Calculated properties

Mg2C (space group Fm-3m), -1.5% biaxial strain in the (001) plane by PBEsol -> effective mass of electrons 0.26 mₑ